First-principles data

Ba8In2Mg (space group C2/m, No. 12) was studied in DFT-r2SCAN, where its resistivity times mean free path along worst axis equals 93.6 ×10⁻¹⁶ Ω m² and its spin polarisation of current equals 7 %. Ca2PdPt4Sn3 (space group P-4m2, No. 115) was studied in DFT-r2SCAN, where its resistivity times mean free path along worst axis equals 20.8 ×10⁻¹⁶ Ω m². AgSb (space group Cmcm, No. 63) was studied in r²SCAN+rVV10, where its resistivity times mean free path along worst axis equals 17.1 ×10⁻¹⁶ Ω m². Ge2PtSr (space group R-3m, No. 166) was studied in DFT-r2SCAN, where its resistivity times mean free path along worst axis equals 31.9 ×10⁻¹⁶ Ω m². Ag3Al4AuCa2 (space group P-4m2, No. 115) was studied in DFT-r2SCAN, where its resistivity times mean free path along worst axis equals 22.6 ×10⁻¹⁶ Ω m². HfN8Ta3Ti4 (space group R-3m, No. 166) was studied in DFT-r2SCAN, where its resistivity times mean free path along worst axis equals 6.72 ×10⁻¹⁶ Ω m². Co2La2Mn (space group Immm, No. 71) was studied in DFT-r2SCAN, where its resistivity times mean free path along worst axis equals 33.3 ×10⁻¹⁶ Ω m². CuLa2Mg4Rh (space group Amm2, No. 38) was studied in DFT-r2SCAN, where its resistivity times mean free path along worst axis equals 41.3 ×10⁻¹⁶ Ω m².